First-principles data

DFT (r2SCAN) gives a Ga atom (bonded to 4 O; 3.87 Å from the defect) at an O vacancy (charge +2; the missing O was bonded to 1 In, 1 Ga and 1 Zn; nearest metals In at 2.2 Å, Ga at 2.5 Å, Zn at 2.7 Å, Zn at 3.0 Å and Ga at 3.8 Å) in amorphous phase of In-Ga-Zn-O with 1:3:2 cation stoichiometry (remark: not checked against measurements; a learned potential made the glass; includes a lasting rearrangement of the glass; without the cell's charged background, about 0.2 eV higher per unit of positive charge; with the core hole its sign may differ) an initial-state Ga 1s binding energy relative to the average for gallium in the defect-free film of 0.12 eV and an initial-state Ga 1s core-level shift (CLS) from the same atom's binding energy in the pristine structure of -0.10 eV.
DFT (r2SCAN) gives a Ga atom (neighbours O at 1.87, 1.89 and 1.90 Å; H at 1.55 Å; nearest metal In at 3.02 Å; 1.55 Å from the defect) at interstitial H (charge -1; as H on metal; nearest metals Ga at 1.5 Å, In at 3.0 Å, In at 3.0 Å, Ga at 3.1 Å and Ga at 3.2 Å) in a-In-Ga-O (cation ratio In:Ga = 1:2) (remark: not checked against measurements; a learned potential made the glass; usually not the lowest form at this charge; without the cell's charged background, about 0.2 eV higher per unit of positive charge; with the core hole its sign may differ) an initial-state Ga 1s binding energy relative to the average for gallium in the defect-free film of 0.17 eV and an initial-state Ga 1s core-level shift (CLS) from the same atom's binding energy in the pristine structure of -0.19 eV.